Computed values

cubic diamond (C), Nb_C center, charge state -1, 2 unpaired electrons
functional: DFT-PBEsol
remark: from a small supercell, whose images affect the defect strongly
Nb–C interatomic distance (4 closest C neighbours): 1.89 Å
spring constant along the Nb–C axis for each of the 4 nearest C atoms: 29.9 eV/Å²